First-principles data

orthorhombic Fe1 Na1 Se2 (space group Pna21, orthorhombic) / DFT (r2SCAN) / magnetization M: 0.00 μB per atom
cubic Ca6 Ni23 (space group Fm-3m, cubic) / DFT (r2SCAN) / magnetization M: 0.37 μB per atom
orthorhombic Ca7 N1 O1 Sb3 (space group Cmcm, orthorhombic) / r²SCAN+rVV10 / magnetization M: 0.00 μB per atom
tetragonal Cl4 Cr1 Rb1 (space group P4/mmm, tetragonal) / r²SCAN+U / magnetization M: 0.00 μB per atom